Ag4Ga4TeSSe6 (P1) / r²SCAN (remark: doubtful: the cell and its end members may not have kept one structure) / energy relative to the composition-weighted average of Ag2Ga2SSe3 and Ag2Ga2TeSe3 in their P1 forms -18.10 meV/atom